r²SCAN run on zinc at the coincidence-lattice interface between the (110) face of Mo and the (0001) face of Ru, energetically preferred site, coverage of one solute per 1.05 nm², surface cells matched 15:16, misorientation 24.7°, Ru in-plane strains 3% and 0.9% (remark: an idealized interface, with no sites tried inside the Ru) finished: r_min(Zn–Ru) measured from the solute = 2.51 Å, r_min(Zn–Mo) measured from the solute = 2.63 Å, Bader charge on the Zn solute atom = -0.14 e, Voronoi cell volume of the Zn solute = 15.9 Å^3